r2SCAN+rVV10 run on initially bare Si-Co-Si-trilayer-terminated CoSi2(111) after adsorption of 8.2 N per nm², periodic surface cell, 1.10 nm² in area (remark: a rebuilt layer, which a real surface needn't reach) finished: work function = 4.67 eV, change in work function from the unmodified surface = -0.66 eV
r2SCAN + T-matrix run on beta-gallium oxide in #12, C interstitial defect, q = +4 (remark: not checked against measurements; the defect's scattering is probably a little low; a charged defect's resonance can depend on the cell's size) finished: lowest resonant phonon-scattering frequency (sharp or broad, from the scattering phase shifts) = 1.0 THz
rev-vdW-DF2 run on reaction TiCpCl3* → Ti(cyclo[CCHCHCHCH])Cl3* + H* on Al-terminated γ-TiAl(110) precovered with 5.8 C2H5 per nm², slab area 1.37 × 10⁻¹⁴ cm² per cell (remark: this method missed its lab check on clean surfaces' barriers; the surface itself rearranges; may include a further rebuilding of the surface) finished: activation barrier from the adsorbed reactant = 2.76 eV, energy of the transition state relative to the gas-phase reactant = 2.19 eV
ωB97X-V run on TS of the ligand exchange WHCl5(g) + BH3(g) → WH2Cl4(g) + BH2Cl(g), step 2 of 2 on the singlet surface finished: magnitude of the imaginary frequency = 91 cm-1, W-B distance (additional bond between the two reactants) = 3.11 Å, W-B Mayer bond order (additional bond between the two reactants) = 0.12, total Hirshfeld charge on the first reactant's atoms = 0.08 e
r2SCAN run on polar orthorhombic (Pca21) HfO2 with Sc on 6.25% of the cation sites and P on 6.25% of the cation sites, relaxed lattice parameters and positions (zero stress), one Hf28Sc2P2O64 SQS, no configurational averaging (remark: not checked against measurements; uncertain, as one strain is very soft) finished: Hill bulk modulus = 176 GPa, Hill shear modulus = 78 GPa
HSE06 run on monoclinic HfO2 in P21/c, Si on Hf's site next to Y on Hf's site, in its lowest form at each charge (remark: not checked against measurements) finished: lowest principal value of the elastic dipole (positive if it expands the crystal) (charge -1, Fermi level at the valence band top) = 6.5 eV, middle principal value of the elastic dipole (positive if it expands the crystal) (charge -1, Fermi level at the valence band top) = 10.5 eV, highest principal value of the elastic dipole (positive if it expands the crystal) (charge -1, Fermi level at the valence band top) = 18.7 eV
r2SCAN+rVV10 run on bare molybdenum (110) substrate, band of the scissor of NH2 bonded to two Mo (one mode per cell) at the reacting site before the step NH2* → NH* + H* (earlier: NH2 is adsorbed alone), computational cell 1.1 nm² in area (remark: such values missed their lab check in r2SCAN+rVV10) finished: harmonic wavenumber = 1541 cm-1, harmonic wavenumber with D in place of H = 1136 cm-1
r2SCAN+rVV10 run on α-cristobalite SiO2(101) with a single-silanol density of 4.9 nm⁻², reaction O-GaMe2* + tBuOH → O-GaMe(OtBu)* + CH4 (co-reactant's ligand exchange; following O-H* + GaMe3 → O-GaMe2* + CH4; the grafted Ga is bonded to one O and one OH of the surface), simulation box cross-sectional area: 1.63 nm2 (remark: charges from the smooth valence density) finished: Bader charge of the reacting Ga atom at the transition state = 1.61 e, Bader charge of the reacting C atom at the transition state = -0.59 e
HSE06 run on monoclinic ZrO2 in P21/c, Ir on Zr's site, charge -2, spin 1/2, about C1 symmetry, nucleus: Zr with 7 O at 2.03 to 2.29 Å, 3.81 Å from the atom with the most spin (remark: hardly checked against measurements for such a metal; this charge is never the stable one; the isotropic part is numerically unsure by about 3 MHz; the isotropic part lacks core polarization) finished: isotropic ⁹¹Zr hyperfine coupling a = 4.03 MHz
PBEsol on HSE06 geometries run on La-doped HfO2/SiO2 on Si(001), mean line of the regular Hf atoms inside the amorphous HfO2 in a stack (remark: one small model of the interface; the frozen core made Hf's shifts 21% too large in test molecules) finished: standard deviation over atoms of the initial-state Hf 4f shift = 0.26 eV
PBEsol on rescaled r2SCAN geometries run on ruthenium in #194, (0001) cleavage through a layer of substitutional Ta on Ru sites, Γ_Ta = 5.26 nm⁻² (1 per 3 primitive 2D cells), cell charge q = 0, cleaved between atomic planes spaced by 2.13 Å (remark: not checked against measurements) finished: change in the rigid work of separation per Ta atom (from the pure crystal's) = -0.27 eV, peak traction (in rigid separation, estimated at r2SCAN's peak opening) = 40.2 GPa, relative change in the peak traction (from the pure crystal's, estimated at r2SCAN's peak opening) = -4.4 %
HISS run on beta-silicon nitride, Ta interstitial defect, total spin moment of 3 μB in the +2 charge state and 2 μB in the +1 charge state (remark: such values missed their lab check) finished: relaxation energy (charge +2, from the geometry of charge +1) = 0.67 eV, Huang Rhys factor (charge +2, from the geometry of charge +1) = 8.5, effective phonon energy (charge +2, along the +2/+1 configuration coordinate) = 67 meV, relaxation energy (charge +1, from the geometry of charge +2) = 0.61 eV, Huang Rhys factor (charge +1, from the geometry of charge +2) = 8.0, effective phonon energy (charge +1, along the +2/+1 configuration coordinate) = 63 meV
transition-state theory on RPBE//r2SCAN+rVV10 run on 4H-SiC(000-1), with one H on each top C atom, etch step (*Si)CH3 + *Si-H → *Si-*Si + CH4(g) (CH4 leaving, with a neighbour's H; once the site has reacted with 2 H2), 0.98 nm² cell (remark: r2SCAN+rVV10 missed its lab check on barriers; on the hexagonally stacked one of this polytype's two terraces) finished: log10 of the rate constant of crossing the barrier in s⁻¹ (25 °C) = -2.4, log10 of the rate constant of crossing the barrier in s⁻¹ (250 °C) = 4.6, log10 of the rate constant of crossing the barrier in s⁻¹ (600 °C) = 8.5
PBEsol run on clean p(2×2)-reconstructed Ge(100) surface with asymmetric dimers, band of the symmetric C-H stretch of CH3 bonded to N (the lower in wavenumber of 2 such; one mode per cell) at the reacting site after the step Hf(NEtMe)4 → Hf(NEtMe)3* + NEtMe*, computational cell 1.3 nm² in area (remark: another conformer than in r2SCAN+rVV10; the product may have lower forms) finished: mean length of the stretching bonds = 1.112 Å
HSE06 run on wurtzite CdSe in P63mc, Nb on Cd's site (remark: spin-orbit coupling matters here, and is left out; less sure for a partly filled d or f shell; a charge may not be stable) finished: transition level above valence band (+3/+2) = 0.22 eV, transition level below conduction band (+3/+2) = 1.36 eV
LDA run on NaCl-type MgO supercell (16 f.u.) with 1 Ge substituting for Mg and 1 Mg vacancy, most stable ordering found, relaxed to zero stress, space group I4/mmm, pc axes ordered a ≤ b ≤ c, single domain at 0 K, clamped lattice (remark: the same calculation in r2SCAN+rVV10 missed its lab check; r2SCAN+rVV10 misses the rise in permittivity seen in real (Be,Mg)O films) finished: mean static permittivity = 10.2, static permittivity along a = 10.7, static permittivity along b = 10.7, static permittivity along c = 9.12
ωB97X-D3(BJ) run on gaseous Pt(MeCp)Me2(NH2)⁺, doublet, cation of: amidodimethyl(methylcyclopentadienyl)platinum finished: zero-point energy = 5.841 eV
rev-vdW-DF2 run on CCCH2CH2CHO on Ir(100) finished: net Bader charge on the adsorbate = -0.89 e, work function change on adsorption (one adsorbate per 1.19 nm²) = -0.79 eV, highest harmonic wavenumber of the adsorbate = 2994 cm-1
DD-r2SCAN + one-dimensional multiphonon theory with HSE06 coupling run on zircon (ZrSiO4), P incorporated on the Si sublattice, total spin moment of 0 μB in the +1 charge state and 1 μB in the 0 charge state (remark: one charge is never the lowest (negative U); from an extrapolated curve; near or past the s-wave limit, so it only shows fast capture; such values missed their lab check badly, and real capture can be far faster) finished: direct multiphonon capture cross-section at 300 K (electron capture at charge +1) = 2.8e-13 cm²
PBEsol run on polar orthorhombic HfO2 (space group 29) with cation-site Pr at 6.25% and compensating O vacancies on 1.56% of the O sublattice, stress-free, one SQS (Hf30Pr2O63), homogeneous switching, polar layers become spacers and spacers become polar (remark: not checked against measurements) finished: energy of the reversed state relative to the start, with the dopants left in place = 24.0 meV per formula unit, spontaneous polarization (half the charge switched along c) = 47.9 μC/cm²
HSE06 run on Ga_Si near the SiO2/GaN polar-face interfaces, 2.0 Å inside the a-SiO2 layer, measured from interface 2 with the N-face (000-1) of GaN, site bonded to 1 N atoms and 3 O atoms (remark: one site in one model; this method missed its lab check) finished: isotropic N-14 hyperfine coupling of the atom with the most spin (charge state 0) = 34.9 MHz
LAK on r2SCAN geometries run on amorphous gallium-zinc oxide (1:1 Ga:Zn), Ga atom (with a share of the trapped electrons; neighbours O at 1.90, 1.90 and 1.92 Å; nearest metal Zn at 2.34 Å; 1.37 Å from the defect) at an O vacancy (charge 0; the missing O was bonded to 2 Ga and 1 Zn; nearest metals Ga at 1.4 Å, Zn at 1.9 Å, Ga at 2.0 Å, Ga at 3.3 Å and Ga at 3.4 Å) (remark: such values missed their lab check; a learned potential made the glass) finished: quadrupole coupling C_Q of ⁷¹Ga = -18.3 MHz, field-gradient asymmetry η = 0.65
r2SCAN+rVV10 run on wurtzite AlN with 12.5% In and 12.5% Y on the cation sublattice, relaxed lattice parameters and positions (zero stress), one Al36In6Y6N48 SQS, no configurational averaging finished: mean bond length of In = 2.140 Å
r2SCAN ΔSCF run on hexagonal lanthanum oxide, N incorporated on the O sublattice paired with Hf incorporated on the La sublattice, charge 0, on the O site with 4 La at 2.37 to 2.45 Å, atom: N with 1 Hf at 1.96 Å and 3 La at 2.39 Å, part of the defect (remark: such values missed their lab check) finished: core-level N 1s binding-energy shift (relative to N on O's site at charge -1) = 0.81 eV, initial-state part of the N 1s shift (relative to N on O's site at charge -1) = 0.60 eV, final-state (screening) part of the N 1s shift (relative to N on O's site at charge -1) = 0.21 eV